Zn2BaAs2 (space group P-3m1), under biaxial strain of +2% in the (0001) plane | r²SCAN | ε⊥ (normal to the (0001) plane): -1.114 %
SrNaSbCl6 (space group P312) | BLYP (remark: doubtful) | direction-averaged hole mass mh (harmonic mean): 1.440 m0
NiMoNb2 (space group Fm-3m) | SOGGA11 | elastic constant C44: 56.73 GPa | polycrystalline Poisson's ratio ν (Hill average): 0.377 | longitudinal wave velocity of the polycrystalline aggregate: 5.244 km/s | transverse acoustic velocity vT in polycrystalline form: 2.333 km/s | θD from elastic constants: 312.5 K
MnSrNa2P2O8 (space group P-3m1) | HSE06 | heat of formation: -2.58 eV per atom
Sn7In2 (space group P-31m) | HSE06 (remark: doubtful: it includes the strain energy of another functional's geometry) | heat of formation: 0.13 eV per atom
C2N2S2Se (space group Pnma), +2.4% biaxial strain in the (001) plane | rVV10 (remark: doubtful) | CBM effective mass: 0.79 m0
GaSr2P2O8F2 (space group P2_1/c) | r²SCAN | calculated electronic band gap: 0.00 eV
ZrSrSbAsO8 (space group Cm) | PBEsol | CBM effective mass: 0.59 m0